DFT results

According to PBE+D3(BJ), the (110) surface plane of GaLiAu (F-43m) (film 14.9 angstroms in thickness) has an average DOS within approximately ±0.2 eV of the Fermi level of 0.424 states/eV per atom. At the PBEsol level, the (111) surface of CaF2 (Fm-3m) (12.6 Å film) (remark: doubtful: it includes the strain energy of another functional's geometry) shows a surface energy σ of 0.43 J m⁻². When it is measured, the surface energy is 0.45 J/m² (single crystal, (111) face, low temperature, cleavage). At the SevenNet-0 (machine-learned potential) level, neutral V_{In} in In3GaN4 (P-43m) (supercell size: 32 atoms, reference: pure elements) shows a formation energy of 6.12 eV. At the r²SCAN level, Ag3CuLi4S4 (I-42m) shows a harmonic mean of the directional hole effective masses of 0.288 m₀, a Hill shear modulus of 20.64 GPa, a Young's modulus E in the Hill approximation of 55.57 GPa, a largest normal-mode wavenumber at the simulation cell's Brillouin-zone center of 385.5 cm-1 and an enthalpy of mixing ΔH_mix from the P42/mmc end members LiCuS and LiAgS of 2.37 meV/atom. According to PBEsol, NiCoB2 (Amm2) has an a-axis length of 2.975 Å, a lattice parameter b of 2.873 Å and a c lattice constant of 7.213 Å. According to rev-vdW-DF2, a sheet of NiSO (R3m) (1 layer) has an average nearest-neighbour interatomic distance of 2.045 Å, a thickness d from the bottommost to the topmost atom of 2.146 Å and an a-axis length of 3.067 Å. According to PBEsol, neutral V_{In} (site 2 of 2) in AlGaIn6N8 (P3m1) (supercell size: 32 atoms, reference: pure elements) has a formation energy of 6.11 eV. According to HSE06, a (010)-oriented film of SnSiO4 (~9 Å thick ({100} of the parent tetragonal lattice), outermost O replaced by Se) has a conduction band minimum below the vacuum level of 4.38 eV. According to r²SCAN, a two-dimensional structure of Zn2PBr (R3m) (4-layer-thick film) (remark: doubtful: the gap is so narrow that the bands may be crossed or inverted) has a theoretical lowest direct band-gap energy E_dir of 0.073 eV. At the PBEsol level, neutral V_{Pt} in CdI2-type PtSe2 (calculated in a cell of 27 atoms) shows an average DOS within approximately ±0.4 eV of the Fermi level of 0.295 states/eV per atom. At the PBEsol level, the (010) surface plane of SnMgO2 (P21/m) (film 7.1 angstroms in thickness) shows a conduction band minimum below the vacuum level of 2.91 eV. According to PBEsol+D3(BJ), a two-dimensional structure of AsSbI6 (R3) (1-layer) has a harmonic mean of the directional hole effective masses of 1.162 m₀. According to PBEsol, Pd (Fm-3m) has an average DOS within approximately ±0.2 eV of the Fermi level of 2.246 states/eV per atom and a mean magnitude of the group velocity on the Fermi surface of 2.773 10⁵ m/s. At the r²SCAN level, PdSe2 (Pa-3) shows an average DOS within approximately ±0.4 eV of the Fermi level of 0.544 states/eV per atom. According to PBE, the (001) surface plane of CuSrO2 (Cmcm) (film 8.0 angstroms in thickness) has a valence band maximum below the vacuum level of 3.94 eV. At the PBE level, Ga_{Si} in SnZr2SiO8 (I-4m2) (substitution level 1/4) shows a cell spin magnetic moment of 0.925 μ_B and a largest local spin magnetic moment μ_spin of 0.091 μ_B.